Relaxed structures from a DFT study of the reaction O-SiMe3* + Ta(NMe2)5 → O-Ta(NMe2)4* + SiMe3(NMe2) (inhibitor's displacement; following O-H* + SiMe3(NMe2) → O-SiMe3* + HNMe2; the grafted Si is bonded to one O of the surface) on α-cristobalite SiO2(101) with 4.9 single silanols per nm²

They can include metastable forms and reference structures, such as a clean host or a free molecule. Learned potentials proposed many of the starting structures, and made any amorphous part.

A slab (C8H39N4O64Si32Ta), relaxed in r2SCAN+rVV10 with the first 40 atoms held:
148
Lattice="12.8567 0 0 -2.0524 12.6918 0 0 0 27.5" pbc="T T F"
H 7.08 2.814 6
H 3.353 5.987 6
H -0.375 9.16 6
H 8.755 12.333 6
H 1.73 0.184 6.474
H 10.859 3.357 6.474
H 7.132 6.53 6.474
H 3.405 9.703 6.474
O 5.86 1.102 7.332
O 2.133 4.275 7.332
O 11.262 7.448 7.332
O 7.535 10.621 7.332
Si 6.589 2.542 7.355
Si 2.862 5.715 7.355
Si -0.866 8.888 7.355
Si 8.264 12.061 7.355
Si 2.254 0.294 7.843
O 9.266 0.518 7.774
Si 11.383 3.467 7.843
O 5.539 3.691 7.774
Si 7.656 6.64 7.843
O 1.812 6.864 7.774
Si 3.929 9.813 7.843
O 10.942 10.037 7.774
O 0 2.816 7.898
O 9.129 5.989 7.898
O 5.402 9.162 7.898
O 1.675 12.335 7.898
Si 5.232 0.017 8.345
O 2.383 1.84 8.29
Si 1.505 3.19 8.345
O 11.512 5.013 8.29
Si 10.634 6.363 8.345
O 7.785 8.186 8.29
Si 6.907 9.536 8.345
O 4.058 11.358 8.29
O 7.806 2.577 8.414
O 4.078 5.75 8.414
O 0.351 8.923 8.414
O 9.48 12.096 8.414
Si 9.1 1.72 8.845
Si 5.379 4.892 8.847
O 10.41 2.668 8.867
O 6.681 5.848 8.863
Si 1.653 8.066 8.855
O 2.953 9.022 8.864
Si 10.775 11.24 8.855
O -0.773 12.188 8.865
O 1.557 3.815 9.833
O 10.684 6.984 9.834
O 6.964 10.198 9.808
O 5.223 0.596 9.859
O 8.829 1.164 10.331
O 5.193 4.304 10.337
O 1.488 7.489 10.359
O 10.544 10.694 10.358
O 5.506 8.492 11.15
O 0.164 2.092 11.233
O 9.269 5.261 11.221
Si 6.283 9.911 11.233
Si 0.931 3.518 11.285
Si 10.038 6.685 11.276
Si 4.639 0.378 11.354
O 1.755 11.682 11.411
O -0.127 4.696 11.637
O 9.008 7.872 11.636
O 5.262 11.101 11.584
O 3.654 1.605 11.724
Si 9.408 1.301 11.831
O 10.88 0.65 11.864
Si 5.714 4.525 11.853
Si 1.986 7.685 11.889
Si 11.045 10.838 11.892
O -0.346 10.188 12.031
O 7.176 3.87 12.062
O 3.471 7.099 12.126
O 5.875 6.096 12.193
Si 12.37 1.072 12.317
O 9.566 2.853 12.285
Si 8.717 4.227 12.347
Si 5.03 7.464 12.314
O 2.037 9.234 12.319
O 5.838 0.375 12.438
O 2.072 3.544 12.426
O 11.199 6.666 12.409
O 7.442 9.89 12.358
O -1.699 12.383 12.372
Si 1.165 10.592 12.453
Si 8.746 9.025 12.742
O 8.421 0.514 12.829
Si 3.438 2.762 12.839
O 4.66 3.82 12.841
Si -0.305 5.851 12.753
O 0.964 6.843 12.831
O 10.013 10.021 12.837
Si 5.105 12.195 12.776
O 12.399 1.757 13.787
O 8.885 4.935 13.811
O 5.312 8.167 13.758
H 12.218 2.699 13.869
O 1.227 11.148 13.96
H 6.232 8.148 14.065
O -0.548 5.118 14.199
O 8.36 8.316 14.163
H 5.013 10.478 14.203
O 4.98 11.441 14.199
O 3.353 2.202 14.349
H 9.72 4.785 14.266
H 8.702 7.427 14.311
H 2.882 1.391 14.564
H -0.449 8.592 14.607
H 3.279 9.349 14.812
H 0.131 5.23 14.869
H 2.942 7.635 15.048
H 10.718 8.905 15.031
H -1.159 12.522 14.987
C -1.132 8.773 15.44
H 4.839 0.501 15.567
C 3.012 8.605 15.561
H 1.118 1.387 15.796
Ta 1.058 10.81 15.865
C 1.056 0.303 15.955
H -1.148 7.868 16.068
N 1.748 8.938 16.185
N -0.753 9.959 16.191
H 6.387 0.022 16.255
H 3.841 8.535 16.28
C 5.313 0.08 16.454
H 0.159 0.125 16.565
H 1.201 6.946 16.604
N 0.219 12.507 16.586
N 2.748 11.442 16.755
H 10.14 10.354 16.859
C 1.35 7.912 17.114
H 5.157 0.782 17.285
C 11.152 10.187 17.255
H 0.425 8.184 17.621
H 4.557 10.788 17.61
H 2.644 1.577 17.683
C 2.489 0.501 17.842
H 2.122 7.74 17.879
H 11.088 9.315 17.926
C 3.487 10.861 17.853
H -1.418 11.049 17.856
H 3.112 9.867 18.091
H 3.357 0.096 18.359
H 1.617 0.398 18.506
H 3.41 11.479 18.761

A slab (C8H39N4O64Si32Ta), relaxed in r2SCAN+rVV10 with the first 40 atoms held:
148
Lattice="12.8567 0 0 -2.0524 12.6918 0 0 0 27.5" pbc="T T F"
H 7.08 2.814 6
H 3.353 5.987 6
H -0.375 9.16 6
H 8.755 12.333 6
H 1.73 0.184 6.474
H 10.859 3.357 6.474
H 7.132 6.53 6.474
H 3.405 9.703 6.474
O 5.86 1.102 7.332
O 2.133 4.275 7.332
O 11.262 7.448 7.332
O 7.535 10.621 7.332
Si 6.589 2.542 7.355
Si 2.862 5.715 7.355
Si -0.866 8.888 7.355
Si 8.264 12.061 7.355
Si 2.254 0.294 7.843
O 9.266 0.518 7.774
Si 11.383 3.467 7.843
O 5.539 3.691 7.774
Si 7.656 6.64 7.843
O 1.812 6.864 7.774
Si 3.929 9.813 7.843
O 10.942 10.037 7.774
O 0 2.816 7.898
O 9.129 5.989 7.898
O 5.402 9.162 7.898
O 1.675 12.335 7.898
Si 5.232 0.017 8.345
O 2.383 1.84 8.29
Si 1.505 3.19 8.345
O 11.512 5.013 8.29
Si 10.634 6.363 8.345
O 7.785 8.186 8.29
Si 6.907 9.536 8.345
O 4.058 11.358 8.29
O 7.806 2.577 8.414
O 4.078 5.75 8.414
O 0.351 8.923 8.414
O 9.48 12.096 8.414
Si 9.11 1.723 8.849
O 10.408 2.681 8.863
Si 5.375 4.89 8.859
O 6.68 5.844 8.864
Si 1.65 8.065 8.859
O 2.954 9.019 8.863
Si 10.778 11.239 8.852
O -0.774 12.191 8.865
O 1.518 3.882 9.793
O 10.673 7.011 9.819
O 6.944 10.178 9.818
O 5.213 0.586 9.863
O 10.548 10.682 10.35
O 8.952 1.166 10.356
O 5.179 4.319 10.362
O 1.465 7.509 10.367
O 0.136 2.169 11.202
Si 0.862 3.621 11.233
O 9.154 5.379 11.207
Si 9.97 6.778 11.242
O 5.414 8.547 11.205
Si 6.228 9.95 11.236
Si 4.589 0.403 11.347
O 1.689 11.725 11.446
O 8.957 7.998 11.541
O 5.25 11.192 11.539
O -0.202 4.79 11.578
O 3.623 1.663 11.657
Si 9.42 1.416 11.886
Si 5.635 4.547 11.903
Si 1.897 7.732 11.916
Si 11.028 10.875 11.884
O -0.388 10.211 12.11
O 10.897 0.836 12.172
O 7.113 3.954 12.163
O 5.751 6.125 12.238
O 3.375 7.137 12.194
O 9.51 2.987 12.253
O 2.044 3.7 12.321
O 1.981 9.282 12.33
O -1.689 12.437 12.283
O 5.784 0.413 12.447
Si 12.46 1.168 12.369
Si 8.658 4.349 12.363
O 11.107 6.777 12.395
Si 4.93 7.508 12.36
O 7.367 9.94 12.386
Si 1.122 10.647 12.531
Si -0.423 5.908 12.731
Si 8.698 9.088 12.707
Si 5.09 12.274 12.74
O 8.367 0.635 12.82
Si 3.312 2.794 12.773
O 0.843 6.906 12.837
O 9.942 10.113 12.827
O 4.601 3.78 12.886
O -0.107 1.901 13.8
O 8.9 5.068 13.814
O 5.229 8.207 13.807
H 0.842 1.982 14.021
O 1.219 11.201 14.023
H 9.811 5.025 14.138
O -0.767 5.166 14.144
H 6.154 8.184 14.093
O 8.372 8.306 14.105
H 5.047 10.531 14.142
O 2.777 2.157 14.155
H -0.444 4.262 14.246
H 8.65 7.382 14.164
O 5.031 11.495 14.16
H 3.09 9.881 14.629
H 3.107 1.372 14.694
H 10.008 11.72 14.806
H 2.77 8.188 15.021
H 10.527 9.223 15.011
H 3.27 12.467 15.148
H 5.211 1.527 15.348
C 2.933 9.186 15.446
H 0.27 0.152 15.65
C 10.632 11.846 15.697
C 4.97 0.56 15.813
N -1.197 10.827 15.762
H -0.897 8.754 15.935
C 11.142 9.473 15.877
N 3.532 0.432 16.048
Ta 0.698 11.217 15.989
H 3.847 9.134 16.052
N 1.8 9.591 16.26
H 9.975 11.804 16.576
H 3.278 2.429 16.66
H 5.538 0.502 16.752
H 10.518 9.366 16.775
H 1.382 7.624 16.862
C 3.079 1.416 17.028
H 2.006 1.326 17.201
C 1.585 8.607 17.309
H 2.479 8.499 17.938
H 0.742 8.878 17.941
H 3.593 1.299 17.989
N 0.41 11.313 17.994
H -1.657 11.005 18.187
H 2.473 11.656 18.278
C -0.772 11.13 18.805
C 1.567 11.469 18.859
H -0.68 10.246 19.456
H 1.736 10.562 19.457
H -0.935 11.991 19.469
H 1.434 12.298 19.565

A slab (C13H54N5O64Si33Ta), relaxed in r2SCAN+rVV10 with the first 40 atoms held:
170
Lattice="12.8567 0 0 -2.0524 12.6918 0 0 0 30" pbc="T T F"
H 7.08 2.814 6
H 3.353 5.987 6
H -0.375 9.16 6
H 8.755 12.333 6
H 1.73 0.184 6.474
H 10.859 3.357 6.474
H 7.132 6.53 6.474
H 3.405 9.703 6.474
O 5.86 1.102 7.332
O 2.133 4.275 7.332
O 11.262 7.448 7.332
O 7.535 10.621 7.332
Si 6.589 2.542 7.355
Si 2.862 5.715 7.355
Si -0.866 8.888 7.355
Si 8.264 12.061 7.355
Si 2.254 0.294 7.843
O 9.266 0.518 7.774
Si 11.383 3.467 7.843
O 5.539 3.691 7.774
Si 7.656 6.64 7.843
O 1.812 6.864 7.774
Si 3.929 9.813 7.843
O 10.942 10.037 7.774
O 0 2.816 7.898
O 9.129 5.989 7.898
O 5.402 9.162 7.898
O 1.675 12.335 7.898
Si 5.232 0.017 8.345
O 2.383 1.84 8.29
Si 1.505 3.19 8.345
O 11.512 5.013 8.29
Si 10.634 6.363 8.345
O 7.785 8.186 8.29
Si 6.907 9.536 8.345
O 4.058 11.358 8.29
O 7.806 2.577 8.414
O 4.078 5.75 8.414
O 0.351 8.923 8.414
O 9.48 12.096 8.414
Si 9.108 1.721 8.849
O 10.408 2.678 8.863
Si 5.379 4.893 8.855
O 6.681 5.848 8.863
Si 1.649 8.065 8.854
O 2.952 9.019 8.864
Si 10.775 11.238 8.851
O -0.774 12.189 8.865
O 5.242 0.622 9.844
O 1.524 3.829 9.826
O 10.663 7.008 9.821
O 6.932 10.177 9.823
O 8.935 1.149 10.347
O 10.537 10.665 10.341
O 5.198 4.333 10.361
O 1.453 7.489 10.353
O 0.116 2.127 11.241
O 9.219 5.325 11.223
O 5.468 8.501 11.217
Si 4.596 0.392 11.305
Si 0.867 3.562 11.27
Si 9.991 6.749 11.259
Si 6.253 9.919 11.257
O 1.725 11.687 11.311
O 3.604 1.624 11.637
O -0.17 4.752 11.618
O 8.96 7.942 11.596
O 5.227 11.12 11.589
Si 9.41 1.353 11.881
Si 5.677 4.544 11.896
Si 1.923 7.688 11.89
Si 11.041 10.832 11.868
O -0.352 10.179 12.027
O 10.883 0.746 12.132
O 7.15 3.936 12.143
O 3.401 7.086 12.126
O 9.523 2.917 12.273
O 5.786 6.108 12.286
O 2.024 9.246 12.296
O -1.668 12.389 12.281
O 5.759 0.393 12.429
Si 12.435 1.094 12.38
O 2.032 3.604 12.391
Si 8.7 4.3 12.373
O 11.152 6.767 12.386
Si 4.942 7.482 12.369
O 7.409 9.925 12.388
Si 1.164 10.614 12.39
Si 8.726 9.059 12.749
O 8.343 0.571 12.798
Si 3.361 2.761 12.764
O 4.63 3.758 12.847
Si -0.394 5.891 12.751
O 0.884 6.879 12.835
O 10 10.053 12.831
Si 5.046 12.232 12.758
O -0.187 1.787 13.838
O 8.936 5.003 13.829
O 5.135 8.204 13.82
O 1.294 11.263 13.854
H 0.721 1.76 14.172
O 2.998 2.089 14.201
H 9.841 4.952 14.169
O -0.762 5.194 14.177
H 6.032 8.195 14.182
O 8.388 8.324 14.161
H 4.838 10.547 14.203
O 4.907 11.509 14.201
H 8.716 7.425 14.281
H -0.372 4.335 14.375
H 3.54 1.359 14.518
H 7.663 11.816 14.464
H 7.751 2.566 14.847
H -0.763 9.22 14.998
H 10.431 0.637 15.055
H 2.39 8.684 15.183
H 9.266 11.803 15.21
H -1.379 10.842 15.316
C 8.266 12.264 15.263
H 7.718 0.867 15.361
Si 1.097 10.794 15.443
C -0.625 10.11 15.619
C 7.517 1.887 15.679
H 6.439 1.985 15.884
C 2.379 9.523 15.882
H 3.379 9.963 15.899
H 6.826 10.166 16.019
H 4.379 0.079 16.276
H 2.624 0.388 16.297
H 0.206 0.631 16.433
H 12.301 2.933 16.385
H 8.314 4.288 16.462
C 1.344 12.327 16.47
N 7.633 12.041 16.552
H -0.835 9.827 16.654
H 8.462 10.103 16.668
C 7.494 10.619 16.769
N 8.302 2.218 16.854
H 2.186 9.119 16.88
H 4.837 12.257 17.127
C 11.793 2.754 17.347
C 8.064 3.59 17.271
C 12.497 0.484 17.369
N 11.368 1.375 17.439
H 10.941 3.434 17.408
H 10.12 12.135 17.407
H 7.005 3.746 17.522
H 1.316 12.081 17.534
Ta 9.425 0.913 17.835
H 7.096 10.413 17.76
H -0.354 3.035 18.142
H 8.662 3.839 18.147
H 4.893 10.778 18.09
C 4.904 11.878 18.149
H 0.352 0.65 18.196
H 3.993 12.181 18.688
N 6.087 12.379 18.819
N 9.726 1.838 19.627
H 11.805 1.682 19.831
H 7.648 2.059 19.894
H 6.377 10.671 20.032
C 6.246 11.763 20.113
C 10.938 2.018 20.396
C 8.581 2.234 20.43
H 7.118 12.167 20.628
H 11.086 3.072 20.671
H 8.639 3.304 20.679
H 5.363 11.927 20.749
H 10.901 1.45 21.338
H 8.535 1.685 21.382

A slab (C13H54N5O64Si33Ta), relaxed in r2SCAN+rVV10 with the first 40 atoms held:
170
Lattice="12.8567 0 0 -2.0524 12.6918 0 0 0 30" pbc="T T F"
H 7.08 2.814 6
H 3.353 5.987 6
H -0.375 9.16 6
H 8.755 12.333 6
H 1.73 0.184 6.474
H 10.859 3.357 6.474
H 7.132 6.53 6.474
H 3.405 9.703 6.474
O 5.86 1.102 7.332
O 2.133 4.275 7.332
O 11.262 7.448 7.332
O 7.535 10.621 7.332
Si 6.589 2.542 7.355
Si 2.862 5.715 7.355
Si -0.866 8.888 7.355
Si 8.264 12.061 7.355
Si 2.254 0.294 7.843
O 9.266 0.518 7.774
Si 11.383 3.467 7.843
O 5.539 3.691 7.774
Si 7.656 6.64 7.843
O 1.812 6.864 7.774
Si 3.929 9.813 7.843
O 10.942 10.037 7.774
O 0 2.816 7.898
O 9.129 5.989 7.898
O 5.402 9.162 7.898
O 1.675 12.335 7.898
Si 5.232 0.017 8.345
O 2.383 1.84 8.29
Si 1.505 3.19 8.345
O 11.512 5.013 8.29
Si 10.634 6.363 8.345
O 7.785 8.186 8.29
Si 6.907 9.536 8.345
O 4.058 11.358 8.29
O 7.806 2.577 8.414
O 4.078 5.75 8.414
O 0.351 8.923 8.414
O 9.48 12.096 8.414
Si 9.109 1.721 8.851
O 10.409 2.677 8.863
Si 5.376 4.893 8.852
O 6.68 5.846 8.864
Si 1.649 8.065 8.852
O 2.952 9.02 8.865
Si 10.776 11.237 8.851
O -0.774 12.188 8.866
O 5.248 0.622 9.844
O 1.526 3.824 9.827
O 10.685 7.017 9.816
O 6.927 10.173 9.827
O 1.451 7.482 10.347
O 10.539 10.667 10.343
O 8.943 1.155 10.353
O 5.168 4.325 10.35
O 9.209 5.336 11.166
Si 10.003 6.746 11.245
O 5.475 8.511 11.244
Si 4.614 0.385 11.308
O 0.141 2.111 11.257
Si 0.879 3.553 11.275
Si 6.271 9.924 11.276
O 1.755 11.674 11.315
O 3.61 1.606 11.648
O -0.168 4.729 11.628
O 8.976 7.942 11.578
O 5.264 11.135 11.629
Si 9.422 1.384 11.884
Si 5.672 4.53 11.876
Si 1.93 7.668 11.882
Si 11.054 10.823 11.869
O -0.333 10.181 12.014
O 10.889 0.768 12.149
O 7.147 3.913 12.071
O 3.408 7.062 12.104
O 9.537 2.955 12.249
Si 8.684 4.321 12.32
O 5.797 6.093 12.264
O 2.037 9.225 12.295
O -1.671 12.376 12.298
O 5.779 0.396 12.429
Si 12.447 1.088 12.396
O 2.048 3.6 12.392
O 11.152 6.738 12.384
Si 4.946 7.462 12.367
O 7.439 9.921 12.396
Si 1.185 10.598 12.384
Si 8.748 9.041 12.748
O 8.363 0.616 12.824
Si 3.371 2.75 12.769
O 4.644 3.744 12.846
Si -0.39 5.873 12.757
O 0.889 6.864 12.826
O 10.026 10.033 12.839
Si 5.079 12.265 12.782
O 8.861 5.088 13.752
O 5.112 8.146 13.837
O -0.177 1.765 13.861
O 1.324 11.23 13.858
O 8.424 8.279 14.149
H 0.734 1.752 14.189
O 3.001 2.081 14.207
H 9.674 4.904 14.24
O -0.727 5.19 14.195
H 8.679 7.349 14.203
H 6.009 8.18 14.195
O 4.975 11.581 14.246
H 4.707 10.657 14.284
H -0.34 4.331 14.393
H 3.53 1.339 14.517
H 8.588 11.811 14.678
H 9.938 2.663 14.781
H -0.032 8.574 14.791
H -1.201 9.878 15.009
H 3.023 9.014 15.191
H 9.006 1.244 15.266
H 8.234 2.833 15.254
C -0.282 9.445 15.406
Si 1.147 10.636 15.41
C 9.171 2.3 15.483
C 8.196 11.51 15.662
H 7.128 11.718 15.679
H 8.344 10.425 15.755
H 10.746 12.051 15.752
C 2.696 9.75 15.929
H 2.145 0.085 16.138
H 3.511 10.457 16.103
H 12.273 2.152 16.428
H -0.49 9.079 16.415
H 3.88 0.037 16.51
H 6.503 0.571 16.469
H 10.38 4.421 16.482
C 0.906 12.137 16.485
C 10.294 11.856 16.737
N 8.891 12.216 16.729
N 9.606 2.492 16.846
H 2.528 9.216 16.868
H 10.425 10.786 16.947
H 8.737 4.395 17.143
H 7.188 2.052 17.179
C 9.713 3.888 17.182
H 5.331 11.081 17.253
C 6.967 1.003 17.371
C -0.224 2.466 17.411
H -0.221 3.567 17.441
H 0.825 2.143 17.509
H 0.685 11.856 17.517
H 10.84 12.429 17.486
N 8.168 0.287 17.733
Ta 10.12 0.869 17.927
C 5.778 11.616 18.104
H 6.214 0.951 18.174
H 10.122 4.014 18.186
H 6.665 11.064 18.419
N 11.812 1.898 18.467
H 5.046 11.586 18.926
H 9.904 12.001 19.696
N 10.064 0.209 19.835
C 12.282 2.364 19.752
H -0.535 3.464 19.788
H 0.444 2.007 19.969
H 8.172 0.958 20.327
C 9.092 12.132 20.413
H 11.621 2.024 20.547
H 8.741 11.135 20.718
C 9.017 0.456 20.799
H 6.601 12.207 21.24
H 9.516 12.612 21.309
H 9.367 1.085 21.633

A slab (C13H54N5O64Si33Ta), relaxed in r2SCAN+rVV10 with the first 40 atoms held:
170
Lattice="12.8567 0 0 -2.0524 12.6918 0 0 0 30" pbc="T T F"
H 7.08 2.814 6
H 3.353 5.987 6
H -0.375 9.16 6
H 8.755 12.333 6
H 1.73 0.184 6.474
H 10.859 3.357 6.474
H 7.132 6.53 6.474
H 3.405 9.703 6.474
O 5.86 1.102 7.332
O 2.133 4.275 7.332
O 11.262 7.448 7.332
O 7.535 10.621 7.332
Si 6.589 2.542 7.355
Si 2.862 5.715 7.355
Si -0.866 8.888 7.355
Si 8.264 12.061 7.355
Si 2.254 0.294 7.843
O 9.266 0.518 7.774
Si 11.383 3.467 7.843
O 5.539 3.691 7.774
Si 7.656 6.64 7.843
O 1.812 6.864 7.774
Si 3.929 9.813 7.843
O 10.942 10.037 7.774
O 0 2.816 7.898
O 9.129 5.989 7.898
O 5.402 9.162 7.898
O 1.675 12.335 7.898
Si 5.232 0.017 8.345
O 2.383 1.84 8.29
Si 1.505 3.19 8.345
O 11.512 5.013 8.29
Si 10.634 6.363 8.345
O 7.785 8.186 8.29
Si 6.907 9.536 8.345
O 4.058 11.358 8.29
O 7.806 2.577 8.414
O 4.078 5.75 8.414
O 0.351 8.923 8.414
O 9.48 12.096 8.414
Si 9.101 1.721 8.842
O 10.411 2.667 8.867
Si 5.381 4.893 8.854
O 6.681 5.85 8.863
Si 1.65 8.065 8.854
O 2.953 9.019 8.865
Si 10.776 11.24 8.855
O -0.773 12.189 8.866
O 5.255 0.623 9.842
O 1.537 3.779 9.848
O 10.682 7.015 9.817
O 6.948 10.181 9.82
O 8.835 1.151 10.323
O 5.215 4.328 10.359
O 1.46 7.491 10.355
O 10.548 10.695 10.359
O 9.319 5.254 11.19
O 5.513 8.474 11.194
Si 4.642 0.383 11.315
Si 0.947 3.527 11.328
Si 10.039 6.703 11.256
Si 6.289 9.894 11.257
O 1.776 11.675 11.323
O 0.2 2.094 11.379
O 8.966 7.853 11.616
O 5.253 11.074 11.618
O 3.647 1.601 11.675
O -0.096 4.722 11.652
Si 9.41 1.301 11.822
O 10.878 0.641 11.877
Si 5.731 4.533 11.883
Si 1.955 7.678 11.886
Si 11.051 10.824 11.892
O -0.323 10.206 12.022
O 7.211 3.926 12.096
O 3.437 7.076 12.096
O 9.565 2.848 12.267
Si 8.767 4.249 12.342
O 5.838 6.097 12.275
Si 4.98 7.46 12.347
O 2.047 9.234 12.307
O 5.822 0.374 12.421
Si 12.351 1.057 12.403
O 2.129 3.597 12.426
O 11.207 6.74 12.373
O 7.456 9.886 12.378
Si 1.197 10.608 12.392
O -1.724 12.355 12.414
Si 8.752 8.993 12.746
O 8.413 0.51 12.811
Si 3.452 2.739 12.815
Si -0.34 5.873 12.761
O 0.93 6.872 12.847
O 10.045 9.961 12.826
Si 5.092 12.203 12.772
O 4.708 3.756 12.854
O 12.301 1.788 13.848
O 9.002 4.97 13.791
O 5.159 8.187 13.798
O 1.33 11.244 13.869
H 9.905 4.924 14.137
O -0.707 5.193 14.195
H 6.057 8.186 14.159
O 8.398 8.283 14.17
H 4.796 10.551 14.231
O 4.972 11.499 14.229
H 8.926 11.927 14.17
H 3.326 1.116 14.339
O 3.263 2.074 14.277
H 8.694 7.372 14.281
H -0.32 4.329 14.384
H 11.781 1.387 14.579
H 7.947 2.736 14.762
H -0.243 8.712 14.868
H 2.865 8.855 15.115
H -1.257 10.13 15.127
H 7.397 12.029 15.051
C 8.47 11.896 15.167
H 7.915 1.05 15.313
Si 1.17 10.652 15.424
H -1.872 12.445 15.371
C -0.37 9.606 15.487
C 7.762 2.082 15.624
H 8.653 10.889 15.568
H 11.177 3.155 15.833
H 6.702 2.202 15.894
C 2.643 9.609 15.874
N 11.092 0.236 16.033
H 3.534 10.221 16.023
H 2.345 0.143 16.252
C 10.448 12.639 16.308
H 8.358 4.496 16.436
H 4.093 0.017 16.461
H -0.568 9.27 16.508
C 1.101 12.153 16.52
N 8.651 2.427 16.72
H -0.192 3.635 16.681
H 0.118 0.799 16.796
C 11.57 3.558 16.768
H 2.451 9.08 16.812
H 11.183 4.582 16.874
H 6.243 10.512 16.943
H 10.572 11.752 16.945
H 4.395 12.265 16.935
C 8.326 3.742 17.235
Ta 9.987 1.122 17.487
H 0.958 11.867 17.566
N 6.378 12.509 17.606
H 7.307 3.766 17.651
C 7.009 0.026 17.765
H 6.773 1.088 17.801
H 7.762 10.924 17.761
C 6.683 11.097 17.763
N 11.193 2.717 17.89
H 9.02 4.034 18.023
H 6.282 10.698 18.706
H 4.59 12.253 18.693
H 12.606 0.771 19.006
C 11.554 3.366 19.13
H -0.213 3.465 19.237
H 11.139 4.384 19.177
N 10.549 0.427 19.308
C 11.93 0.359 19.753
H 10.165 12.007 19.944
H 11.171 2.807 19.982
H 8.634 0.027 20.077
C 9.676 0.02 20.392
H 12.091 0.911 20.691
H 7.876 11.702 20.745
H 9.777 0.692 21.257

A slab (C13H54N5O64Si33Ta), relaxed in r2SCAN+rVV10 with the first 40 atoms held:
170
Lattice="12.8567 0 0 -2.0524 12.6918 0 0 0 30" pbc="T T F"
H 7.08 2.814 6
H 3.353 5.987 6
H -0.375 9.16 6
H 8.755 12.333 6
H 1.73 0.184 6.474
H 10.859 3.357 6.474
H 7.132 6.53 6.474
H 3.405 9.703 6.474
O 5.86 1.102 7.332
O 2.133 4.275 7.332
O 11.262 7.448 7.332
O 7.535 10.621 7.332
Si 6.589 2.542 7.355
Si 2.862 5.715 7.355
Si -0.866 8.888 7.355
Si 8.264 12.061 7.355
Si 2.254 0.294 7.843
O 9.266 0.518 7.774
Si 11.383 3.467 7.843
O 5.539 3.691 7.774
Si 7.656 6.64 7.843
O 1.812 6.864 7.774
Si 3.929 9.813 7.843
O 10.942 10.037 7.774
O 0 2.816 7.898
O 9.129 5.989 7.898
O 5.402 9.162 7.898
O 1.675 12.335 7.898
Si 5.232 0.017 8.345
O 2.383 1.84 8.29
Si 1.505 3.19 8.345
O 11.512 5.013 8.29
Si 10.634 6.363 8.345
O 7.785 8.186 8.29
Si 6.907 9.536 8.345
O 4.058 11.358 8.29
O 7.806 2.577 8.414
O 4.078 5.75 8.414
O 0.351 8.923 8.414
O 9.48 12.096 8.414
Si 5.381 4.896 8.846
Si 1.649 8.064 8.849
Si 10.774 11.238 8.849
Si 9.108 1.719 8.854
O 10.408 2.677 8.864
O 6.682 5.851 8.862
O 2.951 9.02 8.865
O -0.773 12.186 8.867
O 1.537 3.824 9.825
O 10.678 7.006 9.822
O 6.937 10.191 9.818
O 5.211 0.611 9.853
O 5.214 4.33 10.347
O 1.454 7.46 10.334
O 10.521 10.663 10.336
O 8.937 1.153 10.357
O 0.167 2.077 11.233
O 9.258 5.303 11.22
O 5.497 8.51 11.202
Si 4.619 0.389 11.345
Si 0.897 3.524 11.27
Si 10.028 6.726 11.265
Si 6.285 9.926 11.266
O 1.78 11.666 11.393
O -0.173 4.686 11.619
O 8.991 7.907 11.621
O 5.274 11.123 11.643
O 3.615 1.6 11.72
Si 11.07 10.801 11.85
Si 9.448 1.347 11.884
Si 5.714 4.553 11.869
Si 1.956 7.632 11.862
O -0.324 10.135 11.946
O 10.921 0.727 12.101
O 7.178 3.92 12.117
O 3.443 7.038 12.065
O 9.565 2.91 12.281
O 5.848 6.118 12.258
Si 4.97 7.473 12.334
O 2.051 9.186 12.279
O -1.633 12.348 12.294
O 5.829 0.418 12.417
Si 12.473 1.056 12.371
O 2.052 3.576 12.393
Si 8.726 4.282 12.366
O 11.194 6.731 12.388
O 7.458 9.909 12.379
Si 1.179 10.545 12.393
Si -0.361 5.837 12.743
O 8.41 0.577 12.846
Si 3.401 2.779 12.817
O 4.657 3.799 12.819
O 0.938 6.798 12.807
Si 8.763 9.038 12.757
O 10.049 10.018 12.838
Si 5.1 12.256 12.796
O -0.172 1.747 13.836
O 8.929 4.987 13.828
O 5.109 8.193 13.79
O 1.233 11.082 13.901
H 6.007 8.284 14.135
H 0.706 1.654 14.228
H 9.83 4.945 14.178
O -0.702 5.144 14.181
O 8.421 8.327 14.181
O 3.16 2.192 14.298
H -0.348 4.259 14.327
H 8.698 7.409 14.287
H 4.612 10.694 14.312
O 4.973 11.585 14.263
H 6.124 2.217 14.481
H 2.543 5.311 14.546
H -1.026 9.039 14.639
H 4.288 5.305 14.861
H 0.47 8.129 14.905
H 3.791 2.459 15.026
H 6.317 3.858 15.121
C 3.326 5.669 15.229
H 3.34 6.767 15.157
C -0.151 8.943 15.286
C 6.222 2.81 15.398
Si 0.806 10.537 15.414
H 4.882 0.58 15.689
H -1.238 11.878 15.669
H 7.146 2.494 15.897
H 2.941 9.412 15.873
H 2.254 0.164 15.969
C -0.253 11.879 16.144
H 6.104 7.343 16.23
N 5.055 2.6 16.264
H -0.506 8.645 16.277
C 2.384 10.223 16.354
H 3.034 11.099 16.392
H 2.006 2.681 16.5
H 7.717 5.5 16.503
H 1.025 5.7 16.476
C 4.961 1.177 16.606
N 3.077 5.212 16.582
H 4.504 7.204 16.988
H 5.854 0.836 17.145
C 1.901 5.857 17.123
C 5.557 6.959 17.103
H 4.083 0.988 17.223
N 5.748 5.532 17.248
H 2.042 6.948 17.198
H -0.403 11.755 17.219
C 7.165 5.254 17.421
H 2.177 9.91 17.38
C 1.706 2.679 17.549
Ta 4.403 4.034 17.546
H 0.805 3.303 17.644
H 7.337 4.2 17.644
H 1.419 1.654 17.819
H 5.947 7.502 17.977
H 1.674 5.477 18.12
H 7.6 5.848 18.237
N 2.782 3.149 18.409
H 4.936 1.687 19.325
N 5.309 3.762 19.337
C 2.334 3.139 19.785
H 5.77 5.759 19.785
H 1.395 3.703 19.898
C 5.392 2.451 19.955
H 2.129 2.116 20.135
H 6.442 2.174 20.125
C 5.805 4.772 20.246
H 3.078 3.588 20.438
H 6.842 4.563 20.546
H 4.889 2.419 20.933
H 5.209 4.807 21.171
